Computed values

Task: estimate the DFT-r2SCAN result for Bi migration by the vacancy mechanism in HfN (Fm-3m) (on Hf's site, paired with a vacancy of Hf).
Answer: QTAIM (Bader) net atomic charge of Bi at the saddle point 0.54 e, m_Bi at the TS 0 μB, saddle-point relaxation volume 16.9 Å3, minimum Bi-N distance at the transition state 2.28 angstrom and minimum Bi-Hf distance at the transition state 2.70 angstrom

Task: estimate the r2SCAN on r2SCAN+rVV10 geometries result for a Bi atom (in C6H18BiClSbSi2; bonded to Cl and Sb, and to O of the surface) of the adsorbed product of the step O-BiCl2* + Sb(SiMe3)3 → O-BiCl(Sb(SiMe3)2)* + SiMe3Cl (earlier: BiCl3 binds at O-H and loses Cl as HCl) on hydroxylated α-cristobalite SiO2(101) (single silanols, 4.9 OH/nm²) (surface coverage 0.61 nm⁻²) (remark: the product may have lower forms; less sure, as electrons probably drifted into a level that the hole pulls down).
Answer: atoms-in-molecules (AIM) charge on Bi with the core vacancy present and its charge counted 1.48 e and extra electrons in the adsorbate's Bader volumes with the core hole relative to the ground state (overestimate of charge transfer) 0.22

Task: estimate the DFT-r2SCAN result for Bi interstitial in a-Ru50Zr50 (relaxed from the largest voids, site-averaged) (remark: a learned potential made the glass).
Answer: Bader charge of Bi at the transition state of the easiest hop -0.94 e, V_Bader(Bi) at the lowest-barrier saddle point 28.6 Å3, magnetic moment on Bi at the transition state for the lowest-energy-barrier hop 0 μB and nearest-neighbor distance of Bi at the saddle point of the lowest-barrier hop 2.72 angstrom

Task: estimate the DFT-r2SCAN result for Bi interstitial in a-Ta50Si20N30 (relaxed from the largest voids, site-averaged) (remark: a learned potential made the glass).
Answer: q_Bader(Bi) at the energy minimum -0.40 e, atoms-in-molecules (AIM) volume of Bi at its stable site 24.7 Å3, Bi magnetic moment at the energy minimum 0 μB and nearest-neighbor distance of Bi in the relaxed structure 2.75 angstrom

Q: What does DFT-r2SCAN give for bismuth diffusion via vacancies in cubic NbC (Fm-3m, No. 225) (substituting for C, as a complex with a vacant C site)?
A: The bismuth Bader net charge in the minimum-energy state is -0.55 e, the local magnetic moment on Bi in the most stable configuration is 0 μB, the ΔV_rel (ground state) is 19.5 Å3, the closest Bi-Nb contact in the lowest-energy structure is 2.57 angstrom and the closest Bi-C contact in the lowest-energy structure is 3.05 angstrom.